ordered Hf₀.₅Zr₀.₅O₂ (Pc), La substituting for Zr complexed with Y substituting for Hf (La_{Zr}–Y_{Hf}), polar orthorhombic phase, Hf and Zr in alternate (001) planes, charge -1, spin 1/2, about C1 symmetry, nucleus: Zr with 7 O at 2.03 to 2.31 Å, 2.13 Å from the atom with the most spin; HSE06 (remark: this charge is never the stable one; the isotropic part is numerically unsure by about 3 MHz; the isotropic part lacks core polarization); isotropic ⁹¹Zr hyperfine coupling a 15.4 MHz
amorphous In-Zn oxide (In:Zn = 2:1), In atom (neighbours O at 2.11, 2.13, 2.21, 2.25, 2.28 and 2.28 Å; nearest metal In at 3.26 Å; 2.57 Å from the defect) at interstitial H (charge +1; as a hydroxyl; nearest metals Zn at 2.5 Å, In at 2.6 Å, In at 2.6 Å, Zn at 2.7 Å and In at 2.8 Å); LAK ΔSCF on r2SCAN geometries (remark: not checked against measurements; a learned potential made the glass; without the cell's charged background, about 0.2 eV higher per unit of positive charge); core-level In 3d binding-energy shift (relative to its element's mean in the defect-free film) -0.03 eV